First-principles data

r2SCAN predicts that Mg3In2Sn3 (Immm) has a rigidity modulus of 10.4 GPa, a Young's modulus of 29.1 GPa, a lateral contraction ratio ν of 0.40, a theoretical density of 5.68 g/cm³, a B of 47.1 GPa and a universal anisotropy index A^U of 1.5.
r2SCAN gives BaNiIn4 (Cmcm) a rigidity modulus of 31.4 GPa, a Young's modulus of 78.1 GPa, a lateral contraction ratio ν of 0.24, a theoretical density of 7.28 g/cm³, a B of 50.4 GPa and a universal anisotropy index A^U of 0.23.
r²SCAN+rVV10 gives Sb4Se3S3 (P21/m) a rigidity modulus of 14.3 GPa, a Young's modulus of 36.4 GPa, a lateral contraction ratio ν of 0.28, a theoretical density of 5.16 g/cm³, a B of 24.1 GPa and a universal anisotropy index A^U of 2.4.
r2SCAN gives AgCa2Mg3 (P6_3/mmc) a rigidity modulus of 18.4 GPa, a Young's modulus of 47.1 GPa, a lateral contraction ratio ν of 0.28, a theoretical density of 2.78 g/cm³, a B of 36.1 GPa and a universal anisotropy index A^U of 0.00.
r2SCAN predicts that melilite-type Be2Dy2GeO7 has a rigidity modulus of 89.9 GPa, a Young's modulus of 229 GPa, a lateral contraction ratio ν of 0.27, a theoretical density of 6.73 g/cm³, a B of 169 GPa and a universal anisotropy index A^U of 0.10.
r2SCAN predicts that Al2Au4Sc3 (C2/m) has a rigidity modulus of 43.5 GPa, a Young's modulus of 115 GPa, a lateral contraction ratio ν of 0.32, a theoretical density of 9.72 g/cm³, a B of 98.3 GPa and a universal anisotropy index A^U of 0.67.
r2SCAN gives alpha-bismuth tetratitanate a rigidity modulus of 67.7 GPa, a Young's modulus of 172 GPa, a lateral contraction ratio ν of 0.27, a theoretical density of 6.24 g/cm³, a B of 124 GPa and a universal anisotropy index A^U of 0.15. Experimentally, it has a density of 6.1 g/cm³ (single crystal, pycnometric).
r²SCAN+rVV10 predicts that Cr2S6Ta (C2/m) has a rigidity modulus of 20.8 GPa, a Young's modulus of 52.9 GPa, a lateral contraction ratio ν of 0.27, a theoretical density of 4.60 g/cm³, a B of 32.4 GPa and a universal anisotropy index A^U of 6.1.